Computed values

We ran MACE-MPA-0 (machine-learned potential) on tetragonal BaSrZr2O6 [I-42m, #121] and found that its mean atomic volume is 14.9 A^3/atom. We ran GFN1-xTB (tight binding) on orthorhombic ZrSSe [Pnma, #62] (remark: doubtful: it relaxed to a cell whose proportions differ from the given one's by over 8%) and found that its mean atomic volume is 21.7 A^3/atom. When tetragonal InGaAl2N4 [P-42m, #111] (+1.6% biaxial strain in the (110) plane) is calculated with PET-OMat-S (machine-learned potential), the mean atomic volume is 12.4 A^3/atom. When trigonal BeCd2Te3 [P3m1, #156] is calculated with GGA-PBEsol, the mean atomic volume is 30.0 A^3/atom.